First-principles data

- near-interfacial oxygen vacancy in the SiO2/Si(001) system, 5.3 Å into the amorphous SiO2 from interface 1: TASK (remark: one site in one model; shallow levels aren't counted) stable charge across the gap of Si 0.00 e